{"formula": "heavily bismuth-doped 3C-SiC (F-43m, doping concentration 1.8×10²¹ cm⁻³, 3.7% Si-site substitution)", "case": "periodic array of neutral dopants, at the undoped r2SCAN lattice, no spin-orbit coupling", "xc": "HSE06 on r2SCAN geometries", "remark": "this method missed its lab check", "theoretical Δ(EC − EV) of the pristine host with the same density n of jellium-compensated electrons [eV]": -0.076, "optical effective mass of the undoped host with the same number of electrons added in a jellium background [m0]": 0.363, "unscreened plasma energy ħω_p of the undoped host at the same electron density in jellium [eV]": 2.61}
{"formula": "hexagonal ZnO (P63mc) in which Ge substitutes for 2.08% of the Zn (dopant concentration 8.8×10²⁰ cm⁻³)", "case": "periodic array of neutral dopants, at the undoped r2SCAN lattice, no spin-orbit coupling", "xc": "DFT-r2SCAN", "remark": "the same calculation in HSE06 missed its lab check", "theoretical Δ(EC − EV) of the pristine host with the same density n of jellium-compensated electrons [eV]": -0.037, "upward shift of the absorption onset energy (pristine host, same electron density, uniform neutralising background) [eV]": 1.621, "optical effective mass of the undoped host with the same number of electrons added in a jellium background [m0]": 0.522, "unscreened plasma energy ħω_p of the undoped host at the same electron density in jellium [eV]": 2.16}
{"formula": "phosphorus-doped Si₃Ge (space group P-4m2) at a dopant concentration of 1.5×10²¹ cm⁻³ (12.5% of the germanium sites)", "case": "ordered alloy, periodic array of neutral dopants, at the undoped r2SCAN lattice, no spin-orbit coupling", "xc": "LAK on r2SCAN geometries", "remark": "the same calculation in HSE06 missed its lab check", "theoretical Δ(EC − EV) of the pristine host with the same density n of jellium-compensated electrons [eV]": 0.001}
{"formula": "P63mc 4H-SiC with 2.08% In occupancy of the Si sublattice (1.0×10²¹ cm⁻³)", "case": "periodic array of neutral dopants, site beside 4 C (hexagonal), at the undoped r2SCAN lattice, site symmetry 3m, no spin-orbit coupling", "xc": "TASK on r2SCAN geometries", "remark": "the same calculation in HSE06 missed its lab check; another form is close in energy, and other methods may prefer it", "theoretical change in Eg on adding as many holes to the undoped host in jellium [eV]": 0.027, "optical mass m_opt with the acceptors replaced by host atoms and jellium at the same hole count [m0]": 1.02, "unscreened ħω_p (undoped host, same hole concentration in jellium) [eV]": 1.16}
{"formula": "4H-SiC (P63mc) doped with 7.6×10²⁰ cm⁻³ N (1.56% of the C sublattice)", "case": "periodic array of neutral dopants, site beside 4 Si (quasi-cubic), at the undoped r2SCAN lattice, site symmetry 3m, no spin-orbit coupling", "xc": "TASK on r2SCAN geometries", "remark": "the same calculation in HSE06 missed its lab check; another form is close in energy, and other methods may prefer it", "theoretical Δ(EC − EV) of the pristine host with the same density n of jellium-compensated electrons [eV]": -0.020, "optical effective mass of the undoped host with the same number of electrons added in a jellium background [m0]": 0.407, "unscreened plasma energy ħω_p of the undoped host at the same electron density in jellium [eV]": 1.60}
{"formula": "In₂O₃ (space group Ia-3) with 6.25% of the In atoms replaced by Nb (1.9×10²¹ cm⁻³)", "case": "periodic array of neutral dopants, site beside 6 O, at the undoped r2SCAN lattice, site symmetry 2, no spin-orbit coupling", "xc": "LAK on r2SCAN geometries", "remark": "the same calculation in HSE06 missed its lab check; another form is close in energy, and other methods may prefer it", "theoretical Δ(EC − EV) of the pristine host with the same density n of jellium-compensated electrons [eV]": -0.014, "upward shift of the absorption onset energy (pristine host, same electron density, uniform neutralising background) [eV]": 1.671, "optical effective mass of the undoped host with the same number of electrons added in a jellium background [m0]": 0.462, "unscreened plasma energy ħω_p of the undoped host at the same electron density in jellium [eV]": 2.39}
{"formula": "In₂O₃ (space group Ia-3) with 6.25% of the In atoms replaced by Ge (1.9×10²¹ cm⁻³)", "case": "periodic array of neutral dopants, site beside 6 O, at the undoped r2SCAN lattice, site symmetry -3, no spin-orbit coupling", "xc": "HSE06 on r2SCAN geometries", "remark": "this method missed its lab check; another form is close in energy, and other methods may prefer it", "theoretical Δ(EC − EV) of the pristine host with the same density n of jellium-compensated electrons [eV]": -0.203, "upward shift of the absorption onset energy (pristine host, same electron density, uniform neutralising background) [eV]": 1.597, "optical effective mass of the undoped host with the same number of electrons added in a jellium background [m0]": 0.428, "unscreened plasma energy ħω_p of the undoped host at the same electron density in jellium [eV]": 2.48}
{"formula": "hexagonal ZnO (P63mc) in which Ga substitutes for 2.08% of the Zn (dopant concentration 8.8×10²⁰ cm⁻³)", "case": "periodic array of neutral dopants, at the undoped r2SCAN lattice, no spin-orbit coupling", "xc": "TASK on r2SCAN geometries", "remark": "the same calculation in HSE06 missed its lab check", "theoretical Δ(EC − EV) of the pristine host with the same density n of jellium-compensated electrons [eV]": -0.045, "upward shift of the absorption onset energy (pristine host, same electron density, uniform neutralising background) [eV]": 1.059, "optical effective mass of the undoped host with the same number of electrons added in a jellium background [m0]": 0.431, "unscreened plasma energy ħω_p of the undoped host at the same electron density in jellium [eV]": 1.68}
{"formula": "hexagonal ZnO (P63mc) with Br substituting for 6.25% of the O atoms (2.6×10²¹ cm⁻³)", "case": "periodic array of neutral dopants, at the undoped r2SCAN lattice, no spin-orbit coupling", "xc": "LAK on r2SCAN geometries", "remark": "the same calculation in HSE06 missed its lab check", "theoretical Δ(EC − EV) of the pristine host with the same density n of jellium-compensated electrons [eV]": -0.026, "upward shift of the absorption onset energy (pristine host, same electron density, uniform neutralising background) [eV]": 1.948, "optical effective mass of the undoped host with the same number of electrons added in a jellium background [m0]": 0.579, "unscreened plasma energy ħω_p of the undoped host at the same electron density in jellium [eV]": 2.51}
{"formula": "As-site-doped GaAs (F-43m) with 3.4×10²⁰ Se atoms per cm³ (1.56% of that sublattice)", "case": "periodic array of neutral dopants, at the undoped r2SCAN lattice, no spin-orbit coupling", "xc": "LAK on r2SCAN geometries", "remark": "the same calculation in HSE06 missed its lab check", "theoretical Δ(EC − EV) of the pristine host with the same density n of jellium-compensated electrons [eV]": -0.004}
{"formula": "3C-SiC (F-43m) with Bi on 0.926% of the C sites (4.5×10²⁰ cm⁻³)", "case": "periodic array of neutral dopants, at the undoped r2SCAN lattice, no spin-orbit coupling", "xc": "DFT-r2SCAN", "remark": "the same calculation in HSE06 missed its lab check", "theoretical Δ(EC − EV) of the pristine host with the same density n of jellium-compensated electrons [eV]": -0.004, "optical effective mass of the undoped host with the same number of electrons added in a jellium background [m0]": 0.326, "unscreened plasma energy ħω_p of the undoped host at the same electron density in jellium [eV]": 1.38}
{"formula": "heavily doped Si (Fd-3m) with Te substituting for 0.781% of the host atoms (3.9×10²⁰ cm⁻³)", "case": "periodic array of neutral dopants, at the undoped r2SCAN lattice, no spin-orbit coupling", "xc": "TASK on r2SCAN geometries", "remark": "the same calculation in HSE06 missed its lab check", "theoretical Δ(EC − EV) of the pristine host with the same density n of jellium-compensated electrons [eV]": -0.018, "optical effective mass of the undoped host with the same number of electrons added in a jellium background [m0]": 0.347, "unscreened plasma energy ħω_p of the undoped host at the same electron density in jellium [eV]": 1.75}
{"formula": "2H-phase WS₂ (P63/mmc) with 6.25% substitution of As for S (dopant density 2.3×10²¹ cm⁻³)", "case": "bulk layered crystal, periodic array of neutral dopants, at the undoped r2SCAN+rVV10 lattice, no spin-orbit coupling", "xc": "r2SCAN on r2SCAN+rVV10 geometries", "remark": "the same calculation in HSE06 missed its lab check", "theoretical change in Eg on adding as many holes to the undoped host in jellium [eV]": 0.021, "optical mass m_opt with the acceptors replaced by host atoms and jellium at the same hole count [m0]": 0.862, "unscreened ħω_p (undoped host, same hole concentration in jellium) [eV]": 1.92}
{"formula": "heavily phosphorus-doped 3C-SiC (F-43m, doping concentration 1.5×10²¹ cm⁻³, 3.12% C-site substitution)", "case": "periodic array of neutral dopants, at the undoped r2SCAN lattice, no spin-orbit coupling", "xc": "TASK on r2SCAN geometries", "remark": "the same calculation in HSE06 missed its lab check", "theoretical Δ(EC − EV) of the pristine host with the same density n of jellium-compensated electrons [eV]": -0.045, "optical effective mass of the undoped host with the same number of electrons added in a jellium background [m0]": 0.346, "unscreened plasma energy ħω_p of the undoped host at the same electron density in jellium [eV]": 2.45}
{"formula": "Ge (Fd-3m) with B on 1.85% of the Ge sites (8.1×10²⁰ cm⁻³)", "case": "periodic array of neutral dopants, at the undoped r2SCAN lattice, no spin-orbit coupling, conduction band edge taken at L", "xc": "LAK on r2SCAN geometries", "remark": "the same calculation in HSE06 missed its lab check", "theoretical change in Eg on adding as many holes to the undoped host in jellium [eV]": 0.004, "blue shift of the absorption edge of the undoped host at the same hole concentration in jellium [eV]": 0.663, "optical mass m_opt with the acceptors replaced by host atoms and jellium at the same hole count [m0]": 0.304, "unscreened ħω_p (undoped host, same hole concentration in jellium) [eV]": 1.92}
{"formula": "Cd-doped InP (F-43m, 6.25% of In sites substituted, 1.2×10²¹ cm⁻³)", "case": "periodic array of neutral dopants, at the undoped r2SCAN+rVV10 lattice, no spin-orbit coupling", "xc": "TASK on r2SCAN geometries", "remark": "the same calculation in HSE06 missed its lab check", "theoretical change in Eg on adding as many holes to the undoped host in jellium [eV]": 0.029, "blue shift of the absorption edge of the undoped host at the same hole concentration in jellium [eV]": 0.529, "optical mass m_opt with the acceptors replaced by host atoms and jellium at the same hole count [m0]": 0.526, "unscreened ħω_p (undoped host, same hole concentration in jellium) [eV]": 1.79}
{"formula": "ZnO (P63mc) with In on 6.25% of the Zn sites (2.6×10²¹ cm⁻³)", "case": "periodic array of neutral dopants, at the undoped r2SCAN lattice, no spin-orbit coupling", "xc": "TASK on r2SCAN geometries", "remark": "the same calculation in HSE06 missed its lab check", "theoretical Δ(EC − EV) of the pristine host with the same density n of jellium-compensated electrons [eV]": -0.145, "upward shift of the absorption onset energy (pristine host, same electron density, uniform neutralising background) [eV]": 1.833, "optical effective mass of the undoped host with the same number of electrons added in a jellium background [m0]": 0.556, "unscreened plasma energy ħω_p of the undoped host at the same electron density in jellium [eV]": 2.56}
{"formula": "R3m phase of InGaZnO₄ with aluminum impurities occupying 4% of the zinc lattice sites (4.9×10²⁰ per cm³)", "case": "crystal with Ga and Zn in separate layers, periodic array of neutral dopants, at the undoped r2SCAN lattice, no spin-orbit coupling", "xc": "LAK on r2SCAN geometries", "remark": "the same calculation in HSE06 missed its lab check", "theoretical Δ(EC − EV) of the pristine host with the same density n of jellium-compensated electrons [eV]": 0.006, "upward shift of the absorption onset energy (pristine host, same electron density, uniform neutralising background) [eV]": 0.773, "optical effective mass of the undoped host with the same number of electrons added in a jellium background [m0]": 0.359, "unscreened plasma energy ħω_p of the undoped host at the same electron density in jellium [eV]": 1.37}
{"formula": "InP (F-43m) with Si on 3.7% of the P sites (7.3×10²⁰ cm⁻³)", "case": "periodic array of neutral dopants, at the undoped r2SCAN+rVV10 lattice, no spin-orbit coupling", "xc": "HSE06 on r2SCAN geometries", "remark": "this method missed its lab check", "theoretical change in Eg on adding as many holes to the undoped host in jellium [eV]": -0.012, "blue shift of the absorption edge of the undoped host at the same hole concentration in jellium [eV]": 0.377, "optical mass m_opt with the acceptors replaced by host atoms and jellium at the same hole count [m0]": 0.496, "unscreened ħω_p (undoped host, same hole concentration in jellium) [eV]": 1.42}
{"formula": "InGaZnO₄ (space group R3m) doped with 3.1×10²¹ cm⁻³ Si on 25% of the In sites", "case": "crystal with Ga and Zn in separate layers, periodic array of neutral dopants, at the undoped r2SCAN lattice, no spin-orbit coupling", "xc": "TASK on r2SCAN geometries", "remark": "the same calculation in HSE06 missed its lab check", "theoretical Δ(EC − EV) of the pristine host with the same density n of jellium-compensated electrons [eV]": -0.074, "upward shift of the absorption onset energy (pristine host, same electron density, uniform neutralising background) [eV]": 1.866, "optical effective mass of the undoped host with the same number of electrons added in a jellium background [m0]": 0.649, "unscreened plasma energy ħω_p of the undoped host at the same electron density in jellium [eV]": 2.55}
{"formula": "InGaZnO₄ (space group R3m) doped with 1.4×10²¹ cm⁻³ W on 11.1% of the Ga sites", "case": "crystal with Ga and Zn in separate layers, periodic array of neutral dopants, at the undoped r2SCAN lattice, site symmetry m, no spin-orbit coupling", "xc": "LAK on r2SCAN geometries", "remark": "the same calculation in HSE06 missed its lab check; another form is close in energy, and other methods may prefer it", "theoretical Δ(EC − EV) of the pristine host with the same density n of jellium-compensated electrons [eV]": 0.017, "upward shift of the absorption onset energy (pristine host, same electron density, uniform neutralising background) [eV]": 1.343, "optical effective mass of the undoped host with the same number of electrons added in a jellium background [m0]": 0.465, "unscreened plasma energy ħω_p of the undoped host at the same electron density in jellium [eV]": 2.01}
{"formula": "P-4m2 Si₃Ge with 1.9×10²⁰ In atoms/cm³ occupying 1.56% of the Ge positions", "case": "ordered alloy, periodic array of neutral dopants, at the undoped r2SCAN lattice, no spin-orbit coupling", "xc": "LAK on r2SCAN geometries", "remark": "the same calculation in HSE06 missed its lab check", "theoretical change in Eg on adding as many holes to the undoped host in jellium [eV]": 0.004, "optical mass m_opt with the acceptors replaced by host atoms and jellium at the same hole count [m0]": 0.329, "unscreened ħω_p (undoped host, same hole concentration in jellium) [eV]": 0.889}
{"formula": "As-site-doped GaAs (F-43m) with 6.9×10²⁰ C atoms per cm³ (3.12% of that sublattice)", "case": "periodic array of neutral dopants, at the undoped r2SCAN lattice, no spin-orbit coupling", "xc": "TASK on r2SCAN geometries", "remark": "the same calculation in HSE06 missed its lab check", "theoretical change in Eg on adding as many holes to the undoped host in jellium [eV]": 0.009, "blue shift of the absorption edge of the undoped host at the same hole concentration in jellium [eV]": 0.429, "optical mass m_opt with the acceptors replaced by host atoms and jellium at the same hole count [m0]": 0.402, "unscreened ħω_p (undoped host, same hole concentration in jellium) [eV]": 1.54}
{"formula": "β-Ga2O3 (C2/m) with Si on 4.17% of the Ga sites (1.6×10²¹ cm⁻³)", "case": "periodic array of neutral dopants, site beside 4 O, at the undoped r2SCAN lattice, site symmetry m, no spin-orbit coupling", "xc": "HSE06 on r2SCAN geometries", "remark": "this method missed its lab check", "theoretical Δ(EC − EV) of the pristine host with the same density n of jellium-compensated electrons [eV]": -0.168, "upward shift of the absorption onset energy (pristine host, same electron density, uniform neutralising background) [eV]": 1.290, "optical effective mass of the undoped host with the same number of electrons added in a jellium background [m0]": 0.450, "unscreened plasma energy ħω_p of the undoped host at the same electron density in jellium [eV]": 2.20}